Calculations on HF adsorbed on Al/Cu-terminated η2-CuAl(001) (axes b < c < a) with rev-vdW-DF2 (remark: this method missed its lab check on binding energies) yield a harmonic free energy of adsorption at 10 Pa (200 °C) of 0.59 eV, a harmonic free energy of adsorption at 10 Pa (300 °C) of 0.81 eV and a harmonic free energy of adsorption at 10 Pa (400 °C) of 1.02 eV.